Q: What does HSE06 give for an O vacancy with added 2 F near the interface of amorphous HfO2 on amorphous SiO2 (1.2 Å into the amorphous HfO2 from interface 1) (remark: one site in one model; a nearby site is lower; a lower state of another sort isn't counted; a lower structure may be missing; includes a wider rearrangement of the stack; not checked against measurements)?
A: The Eb (positive = bound) vs. 2 isolated interstitial F atoms 4.7 Å into a-HfO₂, EF at the VBM of a-HfO₂ is -3.13 eV and the binding energy, positive = bound, referenced to 2 separate F interstitial atoms 4.7 Å into the amorphous HfO₂, at EF = E_mid(a-HfO₂) is 2.50 eV.